DFT results

CO2 adsorbed on the Al-terminated Ni2Al3(10-11) surface / optB88-vdW//rev-vdW-DF2 (remark: the same calculation in rev-vdW-DF2 missed its lab check on binding energies) / harmonic free energy of adsorption at 10 Pa and 200 °C: -0.79 eV / harmonic free energy of adsorption at 10 Pa and 300 °C: -0.54 eV / harmonic free energy of adsorption at 10 Pa and 400 °C: -0.29 eV
Al(hfac)(CH3)2 adsorbed on Al/Cu-terminated η2-CuAl(001) (axes b < c < a), hfac: hexafluoroacetylacetonate / optB88-vdW//rev-vdW-DF2 (remark: the same calculation in rev-vdW-DF2 missed its lab check on binding energies) / harmonic free energy of adsorption at 10 Pa and 200 °C: -1.48 eV / harmonic free energy of adsorption at 10 Pa and 300 °C: -1.15 eV / harmonic free energy of adsorption at 10 Pa and 400 °C: -0.82 eV
AlH2(dmap) adsorbed on Al-terminated NiAl(100), dmap: 1-dimethylamino-2-propoxide / rev-vdW-DF2 (remark: this method missed its lab check on binding energies) / harmonic free energy of adsorption at 10 Pa and 200 °C: -1.75 eV / harmonic free energy of adsorption at 10 Pa and 300 °C: -1.45 eV / harmonic free energy of adsorption at 10 Pa and 400 °C: -1.15 eV